{"formula": "O-precovered Ru(0001) (0.25 ML, hcp sites, 2×2)", "case": "Cl atom (in Cl4Si2; bonded to Si, and to Ru of the surface; Cl-Si 2.13 Å, Cl-surface Ru 2.55 Å) of reacted Si2Cl6 (split into Cl4Si2 (on O and Ru) and 2 × Cl (on Ru)), coverage 0.99 per nm²", "xc": "RPBE ΔSCF on r2SCAN+rVV10 geometries", "remark": "its lab check passed, but had no case like this; other products may be lower", "Cl 2p3/2 core-electron binding energy (CEBE) from E_F on a scale anchored to one measured line [eV]": 199.49}
{"formula": "CH₂CC on the (211) surface of iridium", "xc": "optB88-vdW//rev-vdW-DF2", "remark": "the same calculation in rev-vdW-DF2 missed its lab check", "formation energy relative to CH₄(g) and H₂(g) [eV]": 2.50}